Simulation summary

CsYAc$_2$Sb$_2$Te$_2$ in R$\bar{3}$m, No. 166
functional: r2SCAN+rVV10
density: 6.20 g cm⁻³
energy relative to the most stable decomposition products: 30 meV atom⁻¹
cohesive energy E$_c$: 4.51 eV/atom

VPtB$_3$ in Cmcm, No. 63
functional: DFT (PBEsol)
density: 10.43 g cm⁻³
energy relative to the most stable decomposition products: 159 meV atom⁻¹
DOS at the Fermi level: 0.32 per eV per atom